Computed values

Fe₃Co₄Zn [R3̄m]; r2SCAN meta-GGA; largest site-resolved magnetic moment 2.98 μ_B; μ0M 1.88 T; magnitude of the spin polarisation P at the Fermi energy 38 %; energy gain of the FM state over the most stable alternative spin configuration 65 meV per magnetic atom